Simulation summary

1. CsFeO2 (C2/c): r2SCAN+U density 4.33 g cm⁻³, E_hull (compound itself excluded from the hull) 130 meV/atom
2. spinel Co3S4: r2SCAN density 4.81 g cm⁻³, E_hull (compound itself excluded from the hull) -43 meV/atom, cohesive energy per atom 4.25 eV/atom; vs experiment: density = 4.8772 g/cm³ (linnaeite, spinel type, 298 K, X-ray diffraction)
3. tetragonal Tb2Ti2O5S2 (I4/mmm): r2SCAN density 5.65 g cm⁻³, E_hull (compound itself excluded from the hull) -39 meV/atom
4. cubic Mg3Zr (Pm-3m): r2SCAN density 3.08 g cm⁻³, cohesive energy per atom 2.68 eV/atom, D(EF) 0.71 per eV per atom
5. cubic YbAuPb (F-43m): PBE density 11.49 g cm⁻³, E_hull (compound itself excluded from the hull) 42 meV/atom, cohesive energy per atom 3.13 eV/atom, D(EF) 1.62 per eV per atom
6. tetragonal Rb3YCl6 (P42/m): r2SCAN+rVV10 density 3.08 g cm⁻³, cohesive energy per atom 4.00 eV/atom
7. V3Al (Pm-3n): PBE density 5.38 g cm⁻³, cohesive energy per atom 5.03 eV/atom, D(EF) 1.95 per eV per atom
8. monoclinic NaCa3LaSb4 (P21), no spin: r2SCAN+rVV10 density 4.74 g cm⁻³, cohesive energy per atom 3.71 eV/atom
9. TiFeH4 (P4/mmm): PBEsol density 4.98 g cm⁻³, D(EF) 0.27 per eV per atom
10. CoRuP (Pnma): r2SCAN density 8.39 g cm⁻³, E_hull (compound itself excluded from the hull) 141 meV/atom, cohesive energy per atom 5.15 eV/atom, D(EF) 0.35 per eV per atom
11. KGe2Cl5 (I4/mcm): r2SCAN+rVV10 density 2.95 g cm⁻³, E_hull (compound itself excluded from the hull) 8 meV/atom, cohesive energy per atom 3.27 eV/atom
12. tetragonal Rb2NiFeCl6 (P4/mmm): r2SCAN+U+rVV10 density 3.53 g cm⁻³, E_hull (compound itself excluded from the hull) 27 meV/atom
13. tetragonal K2TlPaTe4 (I-42m): r2SCAN+rVV10 density 5.67 g cm⁻³, cohesive energy per atom 3.47 eV/atom
14. tetragonal RuRhGaGe2 (P-4c2): r2SCAN density 9.05 g cm⁻³, E_hull (compound itself excluded from the hull) 13 meV/atom, cohesive energy per atom 4.91 eV/atom
15. YHfF7 (P21): r2SCAN density 4.81 g cm⁻³, E_hull (compound itself excluded from the hull) 14 meV/atom, cohesive energy per atom 6.09 eV/atom
16. cubic quadruple perovskite PrMn7O12: r2SCAN density 5.77 g cm⁻³, E_hull (compound itself excluded from the hull) 9 meV/atom, D(EF) 0.16 per eV per atom